Simulation summary

| Formula | Symmetry | System | Theory | Result |
|---|---|---|---|---|
| orthorhombic V₆CrRu₅ | Immm, No. 71 | - | r2SCAN+rVV10 | density of states within about 0.4 eV of the Fermi energy 1.091 states/eV per atom |
| Ca5Sn3H | Fmmm | Sr substituting for Ca (4-fold site), 1 in 20 | r²SCAN | substitution energy E_sub 0.22 eV |
| (101)-oriented tetragonal Y₅Au₄Al surface | P4/mmm, No. 123 | film 10.5 angstroms in thickness | r²SCAN | vacuum work function 3.59 eV |
| Ti2Ru5Al3 | P2/m | (110) surface, 8.3 Å film | r²SCAN | mean nearest-neighbour (NN) spacing 2.499 Å; distance between the top and bottom atomic planes of the slab 7.395 Å; shortest interatomic distance 2.367 Å |